Computed values

Within PBEsol, the cesium thallium fluoride Cs$_{4}$TlF$_{5}$ in I4 is found to have a θ$_{D}$ from the mean sound velocity of 156.9 K.
the Ni-Al-Cu compound NiAlCu$_{2}$ in I$\bar{4}$m2 was studied in PBEsol, where its θ$_{D}$ from the mean sound velocity equals 417.5 K.
Within PBEsol, Ga$_{3}$LiAs$_{2}$Te$_{2}$ in P$\bar{4}$m2 is found to have a θ$_{D}$ from the mean sound velocity of 221.3 K.
Within PBEsol, Sr$_{2}$SiO$_{4}$ in I4/mmm is found to have a θ$_{D}$ from the mean sound velocity of 575.9 K.
Within HSE06, the titanium iridium ruthenium germanide TiIrRuGe in I$\bar{4}$m2 is found to have a θ$_{D}$ from the mean sound velocity of 423.3 K.
Sc3Zr in P4/mmm was studied in LDA, where its θ$_{D}$ from the mean sound velocity equals 322.1 K.
the tantalum titanium silicide TaTi$_{3}$Si$_{4}$ in Pmm2 was studied in PBEsol, where its θ$_{D}$ from the mean sound velocity equals 524.1 K.
Within PBEsol, the lanthanum palladium telluride LaPdTe in P$\bar{6}$m2 is found to have a θ$_{D}$ from the mean sound velocity of 258.3 K.
Within PBEsol, the Sc-Ru-Co compound Sc$_{2}$RuCo in P4/mmm is found to have a θ$_{D}$ from the mean sound velocity of 412.6 K.
Within LDA, RbSnAs in P3m1 is found to have a θ$_{D}$ from the mean sound velocity of 197.0 K.
Within PBEsol, CdPbSTe in R3m is found to have a θ$_{D}$ from the mean sound velocity of 128.3 K.
Within PBEsol, Ti2Ru5Ir in Amm2 is found to have a θ$_{D}$ from the mean sound velocity of 414.8 K.
Within PBEsol, the Sc-Hf-Zn compound Sc$_{2}$HfZn in P4/mmm is found to have a θ$_{D}$ from the mean sound velocity of 306.3 K.